Within r2SCAN+rVV10, wurtzite GaN with Ca on 16.7% of the cation sites and Si on 16.7% of the cation sites ((0001) film at -2% biaxial strain, one quasi-random Ga32Ca8Si8N48 cell, single domain) is found to have a clamped-ion elastic stiffness C33 of 440 GPa.
Within r2SCAN+rVV10, wurtzite-type AlN with scandium substituted on 41.7% of the cation sites ((0001) growth plane, +3% biaxial strain, one quasi-random Al28Sc20N48 simulation cell, free of domain walls) is found to have a clamped-ion elastic stiffness C33 of 314 GPa.
N-doped Pca2₁ ZrO2 with N substituting on 3.12% of the anion sublattice and compensating O vacancies on 1.56% of O sites (monodomain (001) film under -2% biaxial epitaxial strain, Zr32O61N2 cell, long axis along 1, polarization (relative to fluorite) along 3) was studied in r2SCAN+rVV10, where its clamped-ion elastic stiffness C33 equals 443 GPa.
Hf0.5Zr0.5O2:Mg (Pca2₁, 3.12% cation-site substitution, 1.56% of O sites vacant for charge balance) (ε_biax = -3%, (001) film, one Zr16Hf15MgO63 SQS, monodomain, axes: 1 long, 3 along P (P = 0 in fluorite)) was studied in r2SCAN+rVV10, where its clamped-ion elastic stiffness C33 equals 459 GPa.
Within r2SCAN+rVV10, Pca2_1 ZrO2:(Gd,Si) with 12.5% Gd and 6.25% Si on the cation sublattice and 3.12% charge-compensating V_O on the O sublattice (unstressed, one Zr26Gd4Si2O62 special quasi-random structure, single-domain, long axis labelled 1, positive 3 along the polarization relative to the fluorite parent phase) (remark: the polar phase is strongly distorted) is found to have a clamped-ion elastic stiffness C33 of 416 GPa.
Within r2SCAN+rVV10, polar orthorhombic (Pca21) ZrO2 with Ti on 25% of the cation sites (stress-free, one quasi-random Zr24Ti8O64 cell, single domain, axis 1 the long one and 3 along the polarization as counted from fluorite) is found to have a clamped-ion elastic stiffness C33 of 435 GPa.
Within r2SCAN+rVV10, ZrO2:Gd (Pca2₁, 18.8% cation-site substitution, 4.69% of O sites vacant for charge balance) (unstressed, one Zr26Gd6O61 special quasi-random structure, single-domain, long axis labelled 1, positive 3 along the polarization relative to the fluorite parent phase) (remark: the polar phase is strongly distorted; a more distorted form of the stress-free polar phase is lower; linear only in small strains) is found to have a clamped-ion elastic stiffness C33 of 412 GPa.
Within r2SCAN+rVV10, HfO2:Gd (Pca2₁, 12.5% cation-site substitution, 3.12% of O sites vacant for charge balance) (ε_biax = -2%, (001) film, one Hf28Gd4O62 SQS, monodomain, axes: 1 long, 3 along P (P = 0 in fluorite)) is found to have a clamped-ion elastic stiffness C33 of 454 GPa.
Within r2SCAN+rVV10, polar orthorhombic (Pca21) Hf0.5Zr0.5O2 with Sc on 6.25% of the cation sites and compensating vacancies on 1.56% of the O sites ((001) film at -3% biaxial strain, one quasi-random Hf15Zr15Sc2O63 cell, single domain, axis 1 the long one and 3 along the polarization as counted from fluorite) is found to have a clamped-ion elastic stiffness C33 of 462 GPa.
Y- and V-codoped o-ZrO2 (Pca2₁), Y at 9.38% and V at 9.38% of the cation sublattice (unstressed, one Zr26Y3V3O64 special quasi-random structure, single-domain, long axis labelled 1, positive 3 along the polarization relative to the fluorite parent phase) was studied in r2SCAN+rVV10 (remark: the polar phase is strongly distorted), where its clamped-ion elastic stiffness C33 equals 425 GPa.
Within r2SCAN+rVV10, wurtzite-type ZnO containing Sc at 4.17% of cation sites and charge-balancing cation vacancies at 2.08% of cation sites (cell and ions relaxed to zero stress, one Zn45Sc2O48 SQS cell, single ferroelectric domain) is found to have a clamped-ion elastic stiffness C33 of 300 GPa.
Hf0.5Zr0.5O2:Ca (Pca2₁, 3.12% cation-site substitution, 1.56% of O sites vacant for charge balance) (ε_biax = -2%, (001) film, one Zr16Hf15CaO63 SQS, monodomain, axes: 1 long, 3 along P (P = 0 in fluorite)) was studied in r2SCAN+rVV10, where its clamped-ion elastic stiffness C33 equals 448 GPa.
Within r2SCAN+rVV10, wurtzite-type Al0.75Sc0.25N containing Hf at 6.25% of cation sites and charge-balancing cation vacancies at 2.08% of cation sites ((0001) growth plane, +2% biaxial strain, one quasi-random Al32Sc12Hf3N48 simulation cell, free of domain walls) is found to have a clamped-ion elastic stiffness C33 of 353 GPa.
Ca and Si co-doped wurtzite AlN (16.7% and 16.7% of cation sites, respectively) ((0001) growth plane, -1% biaxial strain, one quasi-random Al32Ca8Si8N48 simulation cell, free of domain walls) was studied in r2SCAN+rVV10, where its clamped-ion elastic stiffness C33 equals 444 GPa.
Within r2SCAN+rVV10, Pca2₁ ZrO2 with 25% Ce on the cation sites (unstressed, one Zr24Ce8O64 special quasi-random structure, single-domain, long axis labelled 1, positive 3 along the polarization relative to the fluorite parent phase) (remark: the polar phase is strongly distorted) is found to have a clamped-ion elastic stiffness C33 of 412 GPa.